Pt2Zn13 (P-1) by DFT-r2SCAN => formation energy -0.21 eV/atom
C10H13NO5 (P-1) by r2SCAN+rVV10 => formation energy -0.45 eV/atom
Nb2Ru3Zn (Cmmm) by DFT-r2SCAN => volume 15.0 Å³/atom
Cs2VF6 (Cmcm) by r2SCAN+U => bulk modulus 27 GPa
Ca3Pd4Sn4 (Immm) by DFT-r2SCAN => states at Fermi level with spin-orbit coupling 0.48 per eV per atom
Zr2Ru (P4/mmm) by DFT-r2SCAN => reflectance (450 nm) 52 %, reflectance (550 nm) 55 %, reflectance (633 nm) 58 %, reflectance (650 nm) 59 %
manganotapiolite (MnTa2O6) by r2SCAN+U => energy above hull 10 meV/atom, density 8.00 g/cm³, formation energy with spin-orbit coupling -2.989 eV/atom [measured: MnTa2O6 (tantalite, Pbcn): density = 8.1 g/cm³]
LiMnOsO6 (C2) by DFT-r2SCAN => magnetic moment 0.00 μB/atom
Rb2NaBAs2 (C2/m) by DFT-HSE06 => calculated band gap 2.13 eV
A-site-ordered BaNdMn2O6 by r2SCAN+U (remark: metallic, and in good metals electrons carry most of the heat) => bulk over shear modulus 1.67, longitudinal sound speed 6.82 km/s, transverse sound speed 3.93 km/s, mean sound speed 4.37 km/s, Debye temperature 571 K, minimum lattice thermal conductivity 1.6 W/(m K)
Na4Cr2O8·3H2O (Fdd2) by DFT-HSE06 => calculated band gap 4.50 eV
V2WMn (F-43m) by DFT-r2SCAN => plasma frequency 5.22 eV, rms Fermi velocity 4.99 ×10⁵ m/s, resistivity times mean free path 10.4 ×10⁻¹⁶ Ω m², spin polarisation of current -56 %